YAlScGaN4 (space group Cm) was studied in HSE06 hybrid DFT (remark: doubtful: it includes the strain energy of another functional's geometry), where its formation energy referenced to the Cm phases of Y2ScGaN4 and Al2ScGaN4 equals 76.50 meV/atom.